crystal  system  theory  density of states within about 0.2 eV of the Fermi level [states/eV per atom]
(001) B20 PtGa surface  t_film = 5.0 Å  DFT-PBE  0.454